LaIr3B2 (P6/mmm)
functional: DFT (r2SCAN)
density: 14.70 g/cm³
cohesive energy: 6.99 eV/atom
states at Fermi level: 0.31 per eV per atom

RhCoO3 (R3c)
functional: DFT (r2SCAN)
density: 7.34 g/cm³
cohesive energy: 4.82 eV/atom

Y2H3Se (P4/nmm)
functional: r2SCAN+rVV10
density: 5.07 g/cm³
energy above competing phases: 62 meV/atom
cohesive energy: 4.26 eV/atom
states at Fermi level: 0.21 per eV per atom

CaV2O6 (C2/m)
functional: r2SCAN+rVV10
density: 3.27 g/cm³
cohesive energy: 6.08 eV/atom